Computed values

With LAK ΔSCF on r2SCAN geometries, we obtain for an In atom (with a share of the trapped electrons; neighbours O at 2.12, 2.18, 2.20 and 2.26 Å; nearest metal In at 2.92 Å; 3.71 Å from the defect) at interstitial H (charge -1; as a hydroxyl; nearest metals In at 2.5 Å, In at 2.5 Å, In at 2.5 Å, Ga at 2.9 Å and Ga at 3.1 Å) in amorphous indium-gallium oxide (1:2 In:Ga) (remark: not checked against measurements; a learned potential made the glass; metals trap two of the electrons, and in HSE06 such forms are almost never as stable as charge +1; includes a lasting rearrangement of the glass; without the cell's charged background, about 0.2 eV higher per unit of positive charge) an In 3d core-level binding energy shift relative to the In average in the defect-free film of -0.32 eV.